formula	system	theory	remark	net spin on the atom (in its Voronoi cell) [electrons]
monoclinic hafnium dioxide	Sc atom occupying a Hf lattice site paired with the H interstitial (Sc_Hf–H_i), charge -1, spin 1/2, about C1 symmetry, nucleus: Hf with 7 O at 2.04 to 2.24 Å, 3.38 Å from the atom with the most spin	r2SCAN on HSE06 geometries	this charge is never the stable one	0.025